DFT results

CeCrFeB6 (Imm2), no spin by DFT-r2SCAN → density 6.39 g/cm³, cohesive energy 6.00 eV/atom, states at Fermi level 0.304 per eV per atom
Cs$_{2}$P$_{4}$S$_{11}$ (#5), gap: HSE06 by the Bethe-Salpeter equation (on r2SCAN's bands) → binding energy of the lowest singlet exciton by the Bethe-Salpeter equation 0.823 eV, height of the lowest singlet exciton above the lowest triplet 206.3 meV
Na$_{2}$VS$_{2}$F (#164) by DFT-r2SCAN → volume 16.2 Å³/atom
RaSrSn (#62) by DFT-HSE06 → calculated least direct gap 0.45 eV
KLi$_{2}$P (#166) by DFT-HSE06 → calculated least direct gap 1.32 eV
Tl$_{2}$MnPdF$_{6}$ (#139) by r2SCAN+U → formation energy -2.10 eV/atom
Cs3Ca2Br7 (I4/mmm) by r2SCAN+rVV10 → density 3.74 g/cm³, energy above competing phases 3 meV/atom, cohesive energy 3.65 eV/atom
double perovskite Ca$_{2}$AlTaO$_{6}$ by DFT-PBE → calculated band gap 4.26 eV
Rb$_{3}$YBr$_{6}$ (#14) by r2SCAN+rVV10 → formation energy -2.08 eV/atom
Rb$_{2}$ZnSiTe$_{4}$ (#5) by DFT-HSE06 → calculated band gap 2.33 eV
V$_{2}$Be$_{3}$Ge (#194), no spin by DFT-r2SCAN → density 5.32 g/cm³, cohesive energy 4.44 eV/atom, states at Fermi level 0.25 per eV per atom
Ru$_{2}$HfSi (#225) by DFT-PBE → magnetic moment 0.00 μB/atom
RbNaZrF$_{6}$ (#63) by DFT-r2SCAN → density 3.42 g/cm³, energy above competing phases 43 meV/atom, cohesive energy 5.04 eV/atom
beta-tricalcium dinitride by DFT-HSE06 → calculated least direct gap 1.83 eV, density 2.72 g/cm³ [experimental value: Ca3N2 (α, anti-bixbyite, Ia-3): band gap = 1.55 eV; Ca3N2 (β, pseudohexagonal): density = 2.67 g/cm³ (theoretical (X-ray) density)]
Ba$_{2}$LuUO$_{6}$ (#14) by DFT-PBE → formation energy -3.25 eV/atom
aluminium metaborate (AlB$_{3}$O$_{6}$) (#5) by DFT-HSE06 → formation energy -2.62 eV/atom
HfCoSn (#189) by DFT-r2SCAN → density 11.44 g/cm³, energy above competing phases 13 meV/atom, cohesive energy 5.16 eV/atom, states at Fermi level 0.21 per eV per atom
LiOH·3H2O (Pm) by r2SCAN+D4 → calculated least direct gap 5.88 eV
CrV$_{3}$Se$_{4}$ (#10) by DFT-r2SCAN → magnetic moment 0.12 μB/atom
AgHg2GaF6 (P-1) by DFT-HSE06 → calculated band gap 2.73 eV
ordered InAs$_{0.5}$P$_{0.5}$ (#115) by HSEsol → calculated band gap 0.89 eV
LiBeP (#216) by DFT-HSE06 → formation energy -0.58 eV/atom
Cu$_{2}$Mg$_{2}$Se$_{2}$S (#160) by DD-RSH-CAM with spin-orbit coupling → calculated excess of the least direct gap over the band gap by DD-RSH-CAM 0.00 eV
CuSi$_{4}$P$_{3}$ (#8) by DFT-r2SCAN → density 3.03 g/cm³, cohesive energy 4.28 eV/atom, states at Fermi level 0.105 per eV per atom
Rb$_{3}$I$_{2}$ (#155) by rev-vdW-DF2 → volume 59.8 Å³/atom
K$_{2}$Pd$_{2}$Sn (#164) by DFT-r2SCAN → calculated band gap 0.00 eV
rhombohedral gadolinium oxide fluoride, gap: HSE06, wavelength: 589, thickness: 500 by an independent-particle absorption spectrum (r2SCAN, shifted to HSE06's gap) → calculated height of the onset of absorption above the band gap 0.01 eV, refractive index at 589 nm 1.84, birefringence at 589 nm 0.025 [experimental value: GdOF (phase not stated): refractive index = 1.8 (at 589 nm)]
AgBI$_{4}$ (#9) by DFT-HSE06 → calculated band gap 3.50 eV
CaLaNi$_{8}$C$_{2}$ (#191) by DFT-r2SCAN → magnetic moment 0.00 μB/atom
LiMnRhO$_{4}$ (#74) by r2SCAN+U+rVV10 (remark: the magnetic order is undecided) → largest atomic moment 2.70 μB, magnetisation 0.49 T, lead of parallel spins over the best other order 0.0 meV per magnetic atom
Sr$_{2}$SbI (#194) by DFT-HSE06 → calculated band gap 1.81 eV
Sc(OH)$_{2}$Br (#11) by DFT-r2SCAN → formation energy -2.03 eV/atom